GaInS$_5$Te (P1) by TPSSh (remark: doubtful: it includes the strain energy of another functional's geometry) -> excess enthalpy over a mechanical mixture of P1 In$_2$TeS$_5$ and P1 Ga$_2$TeS$_5$ 1.712 meV per atom